hexagonal Bi2Ge2Te5 (P-3m1): theory against experiment

Density
- expt.: 7.244 g/cm³ (trigonal, from X-ray cell)
- expt.: 7.17 g/cm³ (trigonal, 293 K, calculated from lattice parameters)
- expt.: 7.28 g/cm³ (trigonal, 87 K, calculated from lattice parameters)
- calculated, rev-vdW-DF2: 7.09 g/cm³
- calculated, r2SCAN+rVV10: 7.126 g/cm³
- calculated, r2SCAN+D4: 7.08 g/cm³
- calculated, vdW-DF-cx: 7.3 g/cm³
- calculated, vdW-DF3-opt2: 7.1 g/cm³

Lattice constant c
- expt.: 17.35 Å (trigonal)
- expt.: 17.335 Å (trigonal, XRD)
- expt.: 17.265 Å (trigonal, 87 K)
- expt.: 17.366 Å (trigonal, 293 K)
- calculated, r2SCAN+rVV10: 17.48 Å

Lattice constant a
- expt.: 4.299 Å (trigonal, XRD)
- calculated, r2SCAN+rVV10: 4.301 Å